Q: What does DFT-r2SCAN give for the point defect Al<sub>Hf</sub><sup>×</sup> (12-fold site) in monoclinic Hf<sub>6</sub>MoAl (C2/m, #12) (32-atom host supercell, chemical potentials taken from the elemental phases)?
A: The ΔE<sub>f</sub> is -0.54 eV.

Q: What does DFT-r2SCAN give for the point defect Ti<sub>V</sub> (site 1 of 5) in monoclinic V<sub>11</sub>Ru (C2/m, #12) (1/22 substitution)?
A: The density of states within about 0.4 eV of the Fermi energy is 1.327 states/eV per atom.

Q: What does WC give for orthorhombic AgAl<sub>3</sub>(010) (Pmmn, #59) (film 8.0 angstroms in thickness) (remark: doubtful: it includes the strain energy of another functional's geometry)?
A: The E<sub>surf</sub> is 1.11 J/m2.

Task: estimate the DFT-HSE06 result for a neutral V-on-Ge antisite in VW4Ge2Si8 (Fmm2) (45-atom cell, from the pure elements) (remark: doubtful: it includes the strain energy of another functional's geometry).
Answer: ΔE<sub>f</sub> 0.56 eV